DFT results

Q: What does BLYP give for ordered Zr₀.₅Ti₀.₅ZnSi₂ (space group No. 99)?
A: The heat of formation is -0.18 eV per atom.